{"compound": "ordered Mg₀.₅Cd₀.₂₅Zn₀.₂₅Se₀.₅S₀.₅", "space_group": "#8", "method": "r2SCAN meta-GGA", "V/N [A^3/atom]": 24}